the aqueous cleavage of the Si-N bond of Si(NHSiH3)F2-NHSiH3 (a cluster model of silicon nitride) by HF2⁻ with NH4⁺, 3 further explicit waters, etchant at 1 mol/L, its parts already together, associative path
functional: ωB97M-V/SMD//B3LYP-D4
remark: this method missed its lab check
Gibbs energy of the third reaction intermediate (adduct) minus the summed Gibbs energies of the individual reactants at 25 °C: -35.4 kJ mol⁻¹
ΔG for forming the fourth intermediate, an adduct, from the isolated reactants at 25 °C: -34.1 kJ mol⁻¹
ΔG(TS4) vs. separated reactants (Si–N cleavage, 25 °C): -22.7 kJ mol⁻¹
Gibbs free energy change from the separated reactants to the product complex at 25 °C: -46.2 kJ mol⁻¹

BAs in F-43m, in uniaxial strain normal to (100), lateral lattice held
functional: DFT (r2SCAN)
tensile stress (true) at 1.2% extension: 3.39 GPa
tensile stress (true) at 3% extension: 8.31 GPa
tensile stress (true) at 6% extension: 16.0 GPa
tensile stress (true) at 9% extension: 23.0 GPa
tensile stress (true) at 12% extension: 29.3 GPa
tensile stress (true) at 15% extension: 35.0 GPa